1. Ag2AuIn4 in C2/m: GGA-PBEsol bulk modulus 57 GPa
2. Ca2MgS3 in P-3m1: GGA-PBEsol bulk modulus 67 GPa
3. PoBiBr in P3m1: PET-MAD-S 1.6+D3(BJ) (machine-learned potential) bulk modulus 25 GPa
4. Mg2AgO6Br in R3: SevenNet-l3i5 (machine-learned potential) bulk modulus 123 GPa
5. ordered CdSe0.5Te0.5 in P3m1: bond-order (force field) bulk modulus 43 GPa
6. LiAgMoO4 in I-4: MACE-MPA-0 (machine-learned potential) bulk modulus 32 GPa
7. HfRu5Si4 in P4/mmm: MACE-MPA-0 (machine-learned potential) bulk modulus 249 GPa
8. NiAuSn in I4/mmm: MACE-MPA-0 (machine-learned potential) bulk modulus 92 GPa
9. LuMnRh2 in Pmmm: PET-OMat-S (machine-learned potential) bulk modulus 133 GPa
10. LaCrRh6 in P4/mmm: GGA-PBEsol bulk modulus 199 GPa
11. TaNbRe4Mo2 in P-4m2: PET-OMat-S (machine-learned potential) bulk modulus 272 GPa
12. EuAgTeF in P4/nmm: GGA-PBEsol bulk modulus 56 GPa
13. C17H10N5O8Se4 in P-1, in the C17H10N5O8S4 lattice: r2SCAN+D3(BJ) bulk modulus 18 GPa
14. LaYNi4Ga2 in P-6m2: GGA-PBEsol bulk modulus 95 GPa
15. Co5CuP in P4/mmm: SevenNet-l3i5 (machine-learned potential) bulk modulus 152 GPa
16. LaSc2O4 in Cmcm: r²SCAN bulk modulus 170 GPa